Calculations on Mg3Ni2Pd (P4/mmm) with DFT (r2SCAN) yield a reflectance dip wavelength of 480 nm and a R_min at the reflectivity dip of 50 %.

With r²SCAN+rVV10, we obtain for tetragonal YCu2Sb2O4S2 (I4/mmm) a reflectivity for light of wavelength 450 nm of 23 %, a reflectivity for light of wavelength 550 nm of 27 %, a reflectivity for light of wavelength 633 nm of 25 % and a reflectivity for light of wavelength 650 nm of 25 %.

With DFT (r2SCAN), we obtain for trigonal RbK2Gd(PO4)2 (P-3m1) an electron effective mass for density of states calculations of 24 m0, a CB effective density of states at room temperature of 3e+21 per cm³, a gap to the next-higher conduction band in the same spin channel of 0.08 eV, an exchange splitting between the conduction band minima of the two spin channels of 0.93 eV, an effective mass (holes) of 5.6 m0 and a m*_DOS,h of 5.0 m0.

Calculations on trigonal Sr3Al2SbO9 (P-3m1) with DFT (r2SCAN) yield a shear modulus of 107 GPa, an elastic modulus of 265 GPa, a Poisson ratio of 0.24, a crystal density of 5.60 g/cc, a bulk modulus of 173 GPa and a universal elastic anisotropy (A_U) of 0.15.

Calculations on orthorhombic ScTaB4 (Immm) with DFT (r2SCAN) yield an optical dielectric constant (real part, 633 nm) of -0.63 and an imaginary permittivity ε″ at 633 nm of 22.

With hybrid DFT (HSE06), we obtain for Ca8Cr3N8 (C2/m) a calculated VBM–CBM gap of 0.00 eV.

Calculations on triclinic C26H18Cl2N2Pd (P-1) with r²SCAN+rVV10 yield a d_NN(H–C) of 1.08 Å, a d_NN(N–C) of 1.35 Å, a distance between nearest carbon atoms of 1.37 Å, a d_NN(N–Pd) of 2.05 Å and a d_NN(Pd–Cl) of 2.32 Å.

With DFT (r2SCAN), we obtain for orthorhombic Pd4Si (Cmmm) a formation energy of -0.47 eV per atom.

Calculations on Rh4SnSb3 (Pm) with DFT (r2SCAN) yield a Fermi-level DOS projected onto Rh 4d orbitals (per eV per Rh atom) of 0.55, a Fermi-level DOS projected onto Sn 5s orbitals (per eV per Sn atom) of 0.044, a Fermi-level DOS projected onto Sn 5p orbitals (per eV per Sn atom) of 0.16, a Fermi-level DOS projected onto Sb 5s orbitals (per eV per Sb atom) of 0.057 and a Fermi-level DOS projected onto Sb 5p orbitals (per eV per Sb atom) of 0.21.

With DFT (r2SCAN), we obtain for tetragonal Ca2MgBiN (P4/mmm) an electric field gradient V_zz at Ca of -7.09 ×10²¹ V/m², an EFG asymmetry (Ca) of 0.09, a magnitude of the Ca quadrupole coupling constant of 7.00 MHz, a highest NQR transition frequency for Ca of 1.50 MHz, an electric field gradient V_zz at Mg of -4.88 ×10²¹ V/m² and an EFG asymmetry (Mg) of 0.00.

With DFT (r2SCAN), we obtain for tetragonal BaZn2InSn (P4/nmm) an electric field gradient V_zz at Ba of 4.03 ×10²¹ V/m², an EFG asymmetry (Ba) of 0.00, a magnitude of the Ba quadrupole coupling constant of 23.0 MHz, a highest NQR transition frequency for Ba of 11.5 MHz, an electric field gradient V_zz at In of -11.5 ×10²¹ V/m² and an EFG asymmetry (In) of 0.00.

With DFT (r2SCAN), we obtain for MgIr2Ga (Fm-3m) a mean Bader atomic volume of magnesium of 4.5 Å3, a mean Bader atomic volume of iridium of 20.6 Å3 and a mean Bader atomic volume of gallium of 10.4 Å3.

With r²SCAN+rVV10, we obtain for trigonal NaInPaCl6 (P-31c) a calculated smallest valence-to-conduction band separation at the same k-point of 1.32 eV and a calculated energy gap including spin-orbit interaction of 1.02 eV.

With DFT (r2SCAN), we obtain for rhombohedral PdVS2 (R3m) an occupation n_4d per Pd atom of 9.1, a centre of gravity of the occupied Pd 4d states with respect to the Fermi energy of -2.77 eV, an occupation n_3d per V atom of 3.9, a centre of gravity of the occupied V 3d states with respect to the Fermi energy of -2.59 eV, an occupation n_3p per S atom of 4.4 and a centre of gravity of the occupied S 3p states with respect to the Fermi energy of -4.85 eV.

Calculations on YbCr2Si2 (I4/mmm) with DFT (r2SCAN) yield a size of the spin moment per ytterbium atom with spin-orbit interaction included of 0.21 Bohr magnetons, a size of the spin moment per chromium atom with spin-orbit interaction included of 2.94 Bohr magnetons and a net spin moment with SOC of 0.22 μB per formula unit.

Calculations on SrGdCuTe2Se (Cmcm) with r²SCAN+rVV10 yield a volume per atom of 27.5 Å^3/atom.

With DFT (r2SCAN), we obtain for rhombohedral LiMg2AtO6 (R3) a mean Bader atomic volume of lithium of 3.3 Å3, a mean Bader atomic volume of magnesium of 4.8 Å3, a mean Bader atomic volume of astatine of 11.3 Å3 and a mean Bader atomic volume of oxygen of 14.9 Å3.

With r²SCAN+U+rVV10, we obtain for triclinic C6H12MnO14P2 (P-1) a band-gap shift per unit pressure of -159 meV/GPa, a calculated ∂E_g/∂(ln V) of 3.24 eV, a calculated logarithmic volume derivative of the minimum direct bandgap of 3.22 eV, a fractional change in magnetic moment per fractional change in volume of 0.00 and a bulk modulus of 20.4 GPa.

Calculations on monoclinic La3Zn2Ga4 (C2/m) with DFT (r2SCAN) yield an occupation n_4s per Ga atom of 1.2, a centre of gravity of the occupied Ga 4s states with respect to the Fermi energy of -6.18 eV, an occupation n_4p per Ga atom of 2.5 and a centre of gravity of the occupied Ga 4p states with respect to the Fermi energy of -1.80 eV.

With DFT (r2SCAN), we obtain for TaPt2Cu (I4/mmm) a d_NN(Pt–Cu) of 2.75 Å and a d_NN(Ta–Pt) of 2.75 Å.

With r²SCAN+U, we obtain for triclinic Cu2InF6 (P-1) a mean Bader atomic volume of copper of 11.6 Å3, a mean Bader atomic volume of indium of 11.2 Å3 and a mean Bader atomic volume of fluorine of 13.6 Å3.

Calculations on rhombohedral Ba5La3Te8 (R-3m) with r²SCAN+rVV10 yield a stiffness coefficient c11 of 70.3 GPa, a stiffness coefficient c12 of 21.0 GPa, a stiffness coefficient c13 of 33.3 GPa, a stiffness coefficient c33 of 59.9 GPa, a stiffness coefficient c44 of 36.4 GPa and a stiffness coefficient c14 of -16.8 GPa.

Calculations on rhombohedral LaAu9In2 (R-3m) with DFT (r2SCAN) yield an avg. Bader charge (La) of 1.79 e, an avg. Bader charge (Au) of -0.33 e and an avg. Bader charge (In) of 0.59 e.

Calculations on orthorhombic K2TlNpO5 (Immm) with DFT (r2SCAN) yield an electron effective mass for density of states calculations of 20 m0, a CB effective density of states at room temperature of 2.2e+21 per cm³, a spacing of the two lowest CBs of 0.55 eV, an effective mass (holes) of 1.4 m0, a m*_DOS,h of 3.1 m0 and a 300 K effective density of valence-band states N_V of 1.4e+20 per cm³.

With r²SCAN shifted to the HSE06 gap, we obtain for monoclinic Pb2TcF8 (C2/m) an index of refraction for b-polarized light (589 nm) of 1.70, a refractive index at 589 nm nearly normal to the ab plane of 1.71 and a refractive index for 589 nm light polarised at an angle of 8° to the a-axis of 1.74.

With DFT (r2SCAN), we obtain for rhombohedral AuSiP (R3m) an energy separation between the two highest valence bands of 0.70 eV.

Calculations on UOIBr2 (C2/m) with r²SCAN+rVV10 yield an occupation n_6d per U atom of 1.9, a mean energy of the filled uranium 6d states measured from the valence band edge of -3.81 eV, an occupation n_5f per U atom of 2.7, a mean energy of the filled uranium 5f states measured from the valence band edge of -1.53 eV, an occupation n_2p per O atom of 4.5 and a mean energy of the filled oxygen 2p states measured from the valence band edge of -4.49 eV.

With DFT (r2SCAN), we obtain for monoclinic Y2RuSn2 (C2/m) a free-carrier plasma energy without interband screening of 2.74 eV, a minimum unscreened plasma energy over polarizations of 1.71 eV, a lowest plasmon energy of 14.51 eV, a solar absorptivity of the opaque material of 49 %, a luminous transmittance T_lum for a 10 nm thin film of 31 % and a width of the energy range where the principal components of Re ε differ in sign of 0.00 eV.

Calculations on Sr2RhN2 (I4/mmm) with DFT (r2SCAN) yield a worst-axis ρ_0λ of 39.5 ×10⁻¹⁶ Ω m² and a degree of spin polarization of the current of 72 %.

With r²SCAN+U, we obtain for rhombohedral CoHPO4·H2O (R-3) an electric field gradient V_zz at Co of 8.90 ×10²¹ V/m², an EFG asymmetry (Co) of 0.53, a magnitude of the Co quadrupole coupling constant of 90.4 MHz, a highest NQR transition frequency for Co of 18.8 MHz, an electric field gradient V_zz at P of 3.64 ×10²¹ V/m² and an EFG asymmetry (P) of 0.11.

Calculations on monoclinic MnRhO4 (P2_1/c) with r²SCAN+U yield a magnetic moment on the manganese atom of 2.61 Bohr magnetons and a magnetic moment on the rhodium atom of -0.46 Bohr magnetons.

With DFT (r2SCAN), we obtain for hexagonal V6BP2 (P-62m) a reflectance dip wavelength of 440 nm and a R_min at the reflectivity dip of 53 %.